PBE0 run on CdHg2SeTe2 in P3m1 finished: calculated smallest direct gap = 0.664 eV
HSE06+D3(BJ) run on InSb3SeTe5 in R3m finished: calculated smallest direct gap = 0.488 eV